With MS1, we obtain for the La₂Pd₄InAl (10-10) surface in P-3m1, No. 164 (7.8-Å-thick slab) (remark: doubtful) a density of electronic states g(E) within roughly 0.2 eV on either side of the Fermi level of 0.581 states/eV per atom.
With r2SCAN, we obtain for the SrPt₃Si₂ (10-10) surface in P6₃/mmc, No. 194 (3.6-Å-thick slab) a density of electronic states g(E) within roughly 0.2 eV on either side of the Fermi level of 0.681 states/eV per atom.
With vdW-DF, we obtain for the TiTaW (11-20) surface in P3m1, No. 156 (6.8-Å-thick slab) a density of electronic states g(E) within roughly 0.2 eV on either side of the Fermi level of 1.276 states/eV per atom.
With HSE06, we obtain for the SrAu₂Sn₂ (100) surface in P2₁/m, No. 11 (9.5-Å-thick slab) (remark: doubtful) a density of electronic states g(E) within roughly 0.2 eV on either side of the Fermi level of 0.460 states/eV per atom.
With HISS, we obtain for the Pt₅Ni (10-10) surface in P-62m, No. 189 (8.1-Å-thick slab) a density of electronic states g(E) within roughly 0.2 eV on either side of the Fermi level of 0.306 states/eV per atom, a spin polarisation near the Fermi level of -59.25 % and a max. atomic spin moment ms of 1.007 μ_B.
With HSE06, we obtain for the Ta₂RuSi₂ (100) surface in C2/m, No. 12 (8.6-Å-thick slab) a density of electronic states g(E) within roughly 0.2 eV on either side of the Fermi level of 0.556 states/eV per atom.
With r2SCAN, we obtain for the (10-10) surface of V2Fe3Si in P63/mmc (4.0 Å film) (remark: doubtful) a density of electronic states g(E) within roughly 0.2 eV on either side of the Fermi level of 0.666 states/eV per atom, a spin polarisation near the Fermi level of -5.15 % and a max. atomic spin moment ms of 3.161 μ_B.
With HSE06, we obtain for the (110) surface of AuAg8 in I4/mmm (12.2 Å film) a density of electronic states g(E) within roughly 0.2 eV on either side of the Fermi level of 0.259 states/eV per atom.
Calculations on the In₅P₂Sb₃ (010) surface in Immm, No. 71 (8.7-Å-thick slab) with r2SCAN yield a density of electronic states g(E) within roughly 0.2 eV on either side of the Fermi level of 0.570 states/eV per atom.
With r²SCAN+SOC, we obtain for the Pd₃In₂Sb (100) surface in Cmcm, No. 63 (12.2-Å-thick slab) a density of electronic states g(E) within roughly 0.2 eV on either side of the Fermi level of 0.499 states/eV per atom.
With r2SCAN, we obtain for the Ta₃W₄Mo₂ (0001) surface in P-3m1, No. 164 (16.5-Å-thick slab) a density of electronic states g(E) within roughly 0.2 eV on either side of the Fermi level of 0.642 states/eV per atom.
Calculations on the Ta₂VFe (110) surface in P4/mmm, No. 123 (4.3-Å-thick slab) with r2SCAN yield a density of electronic states g(E) within roughly 0.2 eV on either side of the Fermi level of 0.798 states/eV per atom, a spin polarisation near the Fermi level of -30.70 % and a max. atomic spin moment ms of 1.649 μ_B.